Ca3TbAlTi3O12 [R3] | B3LYP | average volume per atom 12.2 Å³/atom
CuIr2O6 [C2/m, no. 12] | r2SCAN+U+rVV10 | average volume per atom 10.8 Å³/atom
TiRuS3 [R-3] | r2SCAN+rVV10 | average volume per atom 16.8 Å³/atom
Ag2As4Fe3Hf [Pm, no. 6] | r2SCAN+rVV10 | average volume per atom 16.6 Å³/atom
Hf3MgMo [P4/nmm, no. 129] | DFT (r2SCAN) | average volume per atom 20.8 Å³/atom
Ta4SnAs5 [Cm] | r2SCAN+rVV10 | average volume per atom 18.7 Å³/atom
TiMoSi2 [Pbam] | DFT (r2SCAN) | average volume per atom 15.0 Å³/atom
Zr3Se5 [P21] | r2SCAN+rVV10 | average volume per atom 24.1 Å³/atom
Sr4ScO5 [R-3m] | DFT (r2SCAN) | average volume per atom 16.6 Å³/atom
CoFeP [F-43m, no. 216] | DFT (r2SCAN) | average volume per atom 11.6 Å³/atom
SrScAlTiO6 [P21] | DFT (r2SCAN) | average volume per atom 10.6 Å³/atom
CF8Sn [Pc, no. 7] | DFT (r2SCAN) | average volume per atom 14.8 Å³/atom